Simulation summary

With r²SCAN, we obtain for the (111) surface plane of FeCo₃ (Pm-3m) (slab thickness = 8.0 Å) a surface energy of 2.49 J m-2. With GGA-PBEsol, we obtain for the (11-20) surface plane of NiPt (P-6m2) (slab thickness = 8.0 Å) a surface energy of 2.28 J m-2. Calculations on the (100) surface plane of Y₂AlSnGe₂ (C2/m) (slab thickness = 20.8 Å) with GGA-PBE yield a surface energy of 1.05 J m-2. Calculations on the (001) surface plane of B20 RuGe (slab thickness = 9.8 Å) with PBE+rVV10L (remark: doubtful: it includes the strain energy of another functional's geometry) yield a surface energy of 1.98 J m-2. With GGA-PBEsol, we obtain for the (110) surface plane of FeNiB₂ (Amm2) (slab thickness = 5.2 Å) a surface energy of 2.38 J m-2. With GGA-PBE, we obtain for the (100) surface of NbCrN (P4/nmm) (7.6 Å film) (remark: doubtful) a surface energy of 3.10 J m-2. Calculations on the (100) surface plane of D023 zirconium trialuminide (slab thickness = 8.0 Å) with GGA-PBEsol yield a surface energy of 1.87 J m-2. With rSCAN, we obtain for the (110) surface plane of BN (boron nitride) (F-43m) (slab thickness = 7.6 Å) (remark: doubtful: it includes the strain energy of another functional's geometry) a surface energy of 3.00 J m-2. Calculations on the (110) surface plane of PbSnTe₂ (P4/mmm) (slab thickness = 16.2 Å) with RPBE (remark: doubtful: it includes the strain energy of another functional's geometry) yield a surface energy of -0.04 J m-2. With PET-MAD-S 1.6 (machine-learned potential), we obtain for the (110) surface plane of Zr₂CN (P4/mmm) (slab thickness = 13.8 Å) a surface energy of 1.61 J m-2. Calculations on the (001) surface plane of ordered NiGe₀.₅Si₀.₅ (P2₁/m) (slab thickness = 17.3 Å) with GGA-PBE yield a surface energy of 1.34 J m-2. With CHGNet 0.3.0 (machine-learned potential), we obtain for the (010) surface plane of MgCdZn₂O₄ (Amm2) (slab thickness = 3.9 Å) a surface energy of 1.91 J m-2. Calculations on the (010) surface plane of TiVWN₃ (Amm2) (slab thickness = 7.1 Å) with GGA-PBE yield a surface energy of 2.81 J m-2. Calculations on the (11-20) surface plane of SrCdSnH₂ (P3m1) (slab thickness = 9.5 Å) with GGA-PBEsol yield a surface energy of 0.60 J m-2. Calculations on the (100) surface plane of manganese aluminium boride MAB phase (Cmmm) (slab thickness = 5.7 Å) with PET-OMat-S (machine-learned potential) yield a surface energy of 2.98 J m-2. With LDA, we obtain for the (100) surface of Si3CGe2 (I-4m2) (9.1 Å film) (remark: doubtful: it includes the strain energy of another functional's geometry) a surface energy of 1.17 J m-2.